Formula & System & Functional & Remark & Mean polar displacement of Mg along a [Å] & Mean polar displacement of Mg along b [Å] & Mean polar displacement of Mg along c [Å] & Ionic polarization from formal charges [μC/cm²] \\
\hline
rocksalt MgO with 4 Mg replaced by Ba in a supercell of 16 formula units & one quasi-random cell, stress-free, space group P1, pseudocubic axes a ≤ b ≤ c & DFT-PBEsol & not checked against measurements; the rock-salt cell is probably only metastable; the rock-salt cell is partly reconstructed; includes local shifts around the defects & 0.074 & 0.258 & 0.202 & 28.2 \\
rock-salt MgO with 1 Zr for Mg and 2 Li for Mg in 16 formula units & lowest arrangement found, stress-free, space group Cm, pseudocubic axes a ≤ b ≤ c & r2SCAN+rVV10 & not checked against measurements; includes local shifts around the defects & 0.004 & 0.000 & 0.005 & 0.9 \\
rock-salt MgO:(B,N) with 1 B_Mg and 1 N_O in 16 formula units & lowest arrangement found, stress-free, space group Cm, pseudocubic axes a ≤ b ≤ c & DFT (LDA) & not checked against measurements; includes local shifts around the defects & 0.020 & 0.034 & 0.034 & 24.8 \\